[MACE-MPA-0 (machine-learned potential)] monoclinic TaWGe2Si2 (Cm, monoclinic): ΔEf = -0.2 eV/atom
[DFT (LDA)] monoclinic Bi2Nb2Te3Se5 (Pm, monoclinic) (remark: doubtful: it includes the strain energy of another functional's geometry): ΔEf = -0.4 eV/atom
[DFT (PBE)] LiSbS2 (P21/m): ΔEf = -0.7 eV/atom
[PET-MAD-S 1.6 (machine-learned potential)] monoclinic Si4GeC (Pm, monoclinic): ΔEf = 0.5 eV/atom
[PET-OMat-S (machine-learned potential)] orthorhombic AuGa (Pnma, orthorhombic) (remark: doubtful: it relaxed to a cell whose proportions differ from the given one's by over 8%): ΔEf = -0.2 eV/atom
[PBE+D3+SOC] Sn2Ge2Se5S3, nanosheet (remark: doubtful: it includes the strain energy of another functional's geometry): ΔEf = -0.2 eV/atom
[r2SCAN+rVV10] monoclinic SnGeS2Se2 (Pm, monoclinic) (remark: doubtful: it includes the strain energy of another functional's geometry): ΔEf = -0.3 eV/atom
[PBE+D3(BJ)] beta-antimony dioxide (C2/c, monoclinic) (remark: doubtful: it includes the strain energy of another functional's geometry): ΔEf = -1.4 eV/atom; vs expt.: SbO2 (phase not stated): formation enthalpy = -447.99 kJ/mol, or -1.5477 eV/atom (298 K)
[r2SCAN+rVV10] ilmenite-type calcium metastannate: ΔEf = -2.6 eV/atom
[DFT (LDA)] rhombohedral MgPbSSe (R3m, rhombohedral) (remark: doubtful: it includes the strain energy of another functional's geometry): ΔEf = -0.9 eV/atom
[DFT (LDA)] monoclinic AgAlSb4O12 (P2/m, monoclinic): ΔEf = -1.5 eV/atom
[MACE-MPA-0+D3(BJ) (machine-learned potential)] 4H-stannic sulfide: ΔEf = -0.6 eV/atom; vs expt.: SnS2 (P-3m1): formation enthalpy = -154 kJ/mol (298 K)